First-principles data

* the gas-phase dissociative ionization e⁻ + AlH2(SMe) → AlH(SMe)⁺ + H + 2 e⁻: B2GP-PLYP-D3(BJ)//ωB97X-D3(BJ) (remark: not checked against measurements) thermochemical reaction threshold ΔE(0 K) 10.34 eV
* the gas-phase dissociative ionization e⁻ + GeMe3(OSiH3) → GeMe3⁺ + SiH3O + 2 e⁻: PBE0-D3(BJ)//ωB97X-D3(BJ) (remark: not checked against measurements) thermochemical reaction threshold ΔE(0 K) 10.90 eV
* the gas-phase dissociative ionization e⁻ + WF2Cl3 → WF2Cl2 + Cl⁺ + 2 e⁻: r2SCAN-D4//ωB97X-D3(BJ) (remark: not checked against measurements) thermochemical reaction threshold ΔE(0 K) 16.63 eV
* O atom elimination from CrOBr3 upon gas-phase electron capture to leave the CrBr3⁻ anion: B2GP-PLYP-D3(BJ)//ωB97X-D3(BJ) (remark: not checked against measurements; spin-contaminated) thermochemical reaction threshold ΔE(0 K) 0.24 eV
* the gas-phase dissociative electron attachment e⁻ + Mo(OH)3 → Mo(OH)2⁻ + OH: r2SCAN-D4//ωB97X-D3(BJ) (remark: not checked against measurements) thermochemical reaction threshold ΔE(0 K) 3.88 eV
* gas-phase electron-impact dissociative ionization e + WH2F3 → WHF3⁺ + H + 2e: B2GP-PLYP-D3(BJ)//ωB97X-D3(BJ) (remark: not checked against measurements) thermochemical reaction threshold ΔE(0 K) 10.69 eV
* gas-phase ion-pair formation e⁻ + SiMe3(NEtMe) → SiMe2(NEtMe)⁺ + CH3⁻ + e⁻: PBE0-D3(BJ)//ωB97X-D3(BJ) (remark: not checked against measurements) thermochemical reaction threshold ΔE(0 K) 9.19 eV
* the gas-phase dissociative ionization e⁻ + SiMe(NC4H8) → Si(NC4H8) + CH3⁺ + 2 e⁻, ligand: pyrrolidino: ωB97M-V//ωB97X-D3(BJ) (remark: not checked against measurements) thermochemical reaction threshold ΔE(0 K) 12.91 eV
* gas-phase dissociative ionization e⁻ + SiH2Me → SiHMe + H⁺ + 2 e⁻: B2GP-PLYP-D3(BJ)//ωB97X-D3(BJ) (remark: not checked against measurements) thermochemical reaction threshold ΔE(0 K) 16.47 eV
* gas-phase dissociative electron attachment e⁻ + HfEt(NMe2)3 → Hf(NMe2)3⁻ + C2H5: B2GP-PLYP-D3(BJ)//ωB97X-D3(BJ) (remark: not checked against measurements) thermochemical reaction threshold ΔE(0 K) 3.01 eV
* ion-pair process e⁻ + LaCl3(C2H4) → [LaCl3]⁻ + [C2H4]⁺ + e⁻ (gas phase): CCSD(T)//ωB97X-D3(BJ) (remark: not checked against measurements) thermochemical reaction threshold ΔE(0 K) 9.65 eV
* gas-phase dissociative electron attachment e⁻ + CH2NHMe → NHMe⁻ + CH2, parent molecule: methylaminomethyl radical: r2SCAN-D4//ωB97X-D3(BJ) (remark: not checked against measurements) thermochemical reaction threshold ΔE(0 K) 3.73 eV
* the gas-phase dissociative ionization e⁻ + HfCl3(NC4H8) → HfCl3⁺ + NC4H8 + 2 e⁻, ligand: pyrrolidino: B2GP-PLYP-D3(BJ)//ωB97X-D3(BJ) (remark: not checked against measurements) thermochemical reaction threshold ΔE(0 K) 12.10 eV
* the gas-phase dissociative ionization e⁻ + WOS2 → WOS⁺ + S + 2 e⁻: ωB97M-V//ωB97X-D3(BJ) (remark: not checked against measurements) thermochemical reaction threshold ΔE(0 K) 12.91 eV
* electron-impact dissociative attachment of NCl3 gas forming NCl2 and Cl⁻: ωB97M-V//ωB97X-D3(BJ) (remark: not checked against measurements) thermochemical reaction threshold ΔE(0 K) -2.11 eV
* BCl(PH3)⁻/BCl2(PH3) DEA channel (gas phase, Cl atom loss with anion rearrangement): PBE0-D3(BJ)//ωB97X-D3(BJ) (remark: not checked against measurements) thermochemical reaction threshold ΔE(0 K) 1.33 eV
* gas-phase dissociative ionization e⁻ + MoO(Me-amd) → Mo(Me-amd) + O⁺ + 2 e⁻, Me-amd: N,N'-dimethylacetamidinato: ωB97M-V//ωB97X-D3(BJ) (remark: not checked against measurements) thermochemical reaction threshold ΔE(0 K) 20.86 eV
* gas-phase dissociative ionization e⁻ + ReO2Me → ReO2⁺ + CH3 + 2 e⁻: B2GP-PLYP-D3(BJ)//ωB97X-D3(BJ) (remark: not checked against measurements; a ground state's spin is unsure) thermochemical reaction threshold ΔE(0 K) 12.49 eV
* the gas-phase ion-pair formation e⁻ + SiCl(NH2)3 → Si(NH2)3⁺ + Cl⁻ + e⁻: ωB97M-V//ωB97X-D3(BJ) (remark: not checked against measurements) thermochemical reaction threshold ΔE(0 K) 6.84 eV
* gas-phase dissociative ionization e⁻ + Si(CH2SiMe3)F3 → SiF3⁺ + CH2SiMe3 + 2 e⁻: B2GP-PLYP-D3(BJ)//ωB97X-D3(BJ) (remark: not checked against measurements) thermochemical reaction threshold ΔE(0 K) 13.46 eV
* NCO⁻ formation from gaseous AlCl(NCO) by electron-induced ion-pair dissociation, leaving AlCl⁺: r2SCAN-D4//ωB97X-D3(BJ) (remark: not checked against measurements) thermochemical reaction threshold ΔE(0 K) 9.02 eV
* the gas-phase ion-pair formation e⁻ + N2H4 → NH2⁺ + NH2⁻ + e⁻, parent molecule: hydrazine: r2SCAN-D4//ωB97X-D3(BJ) (remark: not checked against measurements) thermochemical reaction threshold ΔE(0 K) 12.99 eV
* electron-impact dissociative attachment of RhClBr gas forming RhBr and Cl⁻: r2SCAN-D4//ωB97X-D3(BJ) (remark: not checked against measurements) thermochemical reaction threshold ΔE(0 K) -0.16 eV
* ionizing electron–SiOCl(OH) collision in the gas phase that yields the SiOCl cation, a neutral OH fragment and 2 free electrons: r2SCAN-D4//ωB97X-D3(BJ) (remark: not checked against measurements) thermochemical reaction threshold ΔE(0 K) 14.45 eV